Simulation summary

Q: What does r2SCAN give for LiIn₄F₅ (space group I4/m)?
A: The formation energy per atom is -2.06 eV atom⁻¹.